Simulation summary

compound; system; functional; remark; Ea from the adsorbed reactant [eV]
reaction Ru(C6H6)(chd)* → Ru(C6H6)* + chd* on Ru(0001) precovered with 1.3 chd per nm²; 1.59 nm² cell, chd: 1,3-cyclohexadiene; RPBE//rev-vdW-DF2; "the search may have missed a lower arrangement of the layer; only an estimate, as no saddle converged; the reactant is unbound in this method, so this means little"; 3.50
reaction MoH2(Cp)* → MoH(Cp)* + H* on Mo(110); -; r2SCAN+rVV10//rev-vdW-DF2; the same calculation in rev-vdW-DF2 missed its lab check; 0.38